First-principles data

With RPBE at r2SCAN's lattice, we obtain for C on N's site next to C on Si's site in beta-Si3N4 (space group P63/m) (charge +1, C1 symmetry) (remark: the structure may be metastable in r2SCAN) a mean distance from C to 3 N neighbours (for the defect's C nearest to N, 84-site cell, one k-point) of 1.523 Å and a C–C bond length at the defect (84-site supercell, single k-point) of 1.689 Å.